First-principles data

When the Co-Ni-Sn compound Co3Ni5Sn4 (space group P3m1) is calculated with revTPSS (remark: doubtful: it includes the strain energy of another functional's geometry), the formation energy is -0.15 eV/atom.